First-principles data

HSE06 run on Si dangling bond (backed by three O) with added OH near the interface of SiO2 on Si0.5Ge0.5(001) strained to Si, 3.2 Å into the a-SiO2 from interface 2 (remark: one site in one model) finished: net magnetic moment (spin only) in charge state 0 = 0.00 μB